Computed values

Formula & Case & Method & Remark & Oxygen-17 quadrupolar coupling C_Q [MHz] \\
\hline
amorphous InGaZnO4 of low density (5.24 g/cm³) & O atom (bonded to 1 In, 1 Ga and 1 Zn at 1.91 to 2.17 Å), defect-free, quenched sample 1 & HSE06 on r2SCAN geometries & such values missed their lab check; a learned potential made the glass & 4.84 \\